tetragonal AuTlS₂ (P4/mbm, tetragonal) was studied in r2SCAN+rVV10, where its shortest Au–S bond length equals 2.36 Å and its shortest Tl–S bond length equals 3.33 Å.
rhombohedral Cu₃NiMg₂ (R3̄m, rhombohedral) was studied in DFT (r2SCAN), where its nearest-neighbour spacing d(Cu–Cu) equals 2.43 Å, its shortest Ni–Cu bond length equals 2.46 Å and its shortest Mg–Ni bond length equals 2.84 Å.
Within r2SCAN+rVV10, monoclinic Bi₃Y₆Sb₂Se (C2/m, monoclinic) is found to have a shortest Y–Se bond length of 3.01 Å, a shortest Y–Sb bond length of 3.05 Å and a shortest Y–Bi bond length of 3.10 Å.
Within DFT (r2SCAN), tetragonal Co₂TiZr (P4/mmm, tetragonal) is found to have a shortest Ti–Co bond length of 2.61 Å and a shortest Zr–Co bond length of 2.77 Å.
rhombohedral UAc₃K₄S₈ (R3̄m, rhombohedral) was studied in r2SCAN+rVV10, where its shortest U–S bond length equals 2.88 Å, its shortest Ac–S bond length equals 2.98 Å and its shortest K–S bond length equals 3.23 Å.
orthorhombic Pu₂CdMgO₈ (Cmmm, orthorhombic) was studied in r2SCAN+U, where its shortest Pu–O bond length equals 1.90 Å, its shortest Mg–O bond length equals 2.08 Å and its shortest Cd–O bond length equals 2.15 Å.
Within r2SCAN+U, Lu2NiTiO6 (R-3) is found to have a shortest Ti–O bond length of 1.95 Å, a shortest Ni–O bond length of 2.07 Å and a shortest Lu–O bond length of 2.16 Å.
Within DFT (r2SCAN), tetragonal In₅MgCa (P4/mmm, tetragonal) is found to have a shortest Mg–In bond length of 2.95 Å, a nearest-neighbour spacing d(In–In) of 3.23 Å and a shortest Ca–In bond length of 3.28 Å.
Within DFT (r2SCAN), KMoTeO6 (P-31c) is found to have a shortest Te–O bond length of 1.95 Å, a shortest Mo–O bond length of 1.96 Å and a shortest K–O bond length of 2.81 Å.
monoclinic SnMnCu₂Te₂Se₂ (C2, monoclinic) was studied in r2SCAN+rVV10, where its shortest Cu–Se bond length equals 2.41 Å, its shortest Mn–Se bond length equals 2.53 Å, its shortest Cu–Te bond length equals 2.56 Å and its shortest Sn–Se bond length equals 2.60 Å.
Within DFT (r2SCAN), orthorhombic GaRu₃Nb₂ (Cmmm, orthorhombic) is found to have a shortest Nb–Ru bond length of 2.67 Å and a shortest Ru–Ga bond length of 2.68 Å.
Within r2SCAN+rVV10, orthorhombic YLa₃Se₆ (Pnnm, orthorhombic) is found to have a shortest Y–Se bond length of 2.72 Å and a shortest La–Se bond length of 2.94 Å.
Within r2SCAN+U, orthorhombic Mo₂CrTlO₈ (Pnma, orthorhombic) is found to have a shortest Mo–O bond length of 1.72 Å, a shortest Cr–O bond length of 1.94 Å and a shortest Tl–O bond length of 2.69 Å.
tetragonal Sn₃Ga₄MgBa₂ (P4̄m2, tetragonal) was studied in DFT (r2SCAN), where its shortest Ga–Sn bond length equals 2.73 Å, its shortest Mg–Ga bond length equals 2.84 Å and its shortest Ba–Ga bond length equals 3.64 Å.
orthorhombic Ag₅PtPd₆ (Immm, orthorhombic) was studied in DFT (r2SCAN), where its shortest Pd–Pt bond length equals 2.77 Å, its nearest-neighbour spacing d(Ag–Ag) equals 2.80 Å and its shortest Pd–Ag bond length equals 2.80 Å.
Within DFT (r2SCAN), tetragonal Cr₁₂Ga₂Mn₃Se₂₄ (I4̄m2, tetragonal) is found to have a shortest Ga–Se bond length of 2.42 Å, a shortest Cr–Se bond length of 2.48 Å and a shortest Mn–Se bond length of 2.49 Å.